Simulation summary

TiZrMgSc in P4mm | r²SCAN | electronic DOS at the Fermi energy: 0.76 per eV per atom
Pd2CrSi3 in Pmc21 | r²SCAN | electronic DOS at the Fermi energy: 0.19 per eV per atom